HSE06 predicts that GdCm(PO₄)₂ (#119) has a computed band gap of 7.02 eV.
r2SCAN gives Au12In3Ga (P4/mmm) a nearest neighbours (Au–Au) of 2.87 Å, a nearest neighbours (Au–Ga) of 2.87 Å and a nearest neighbours (Au–In) of 2.96 Å.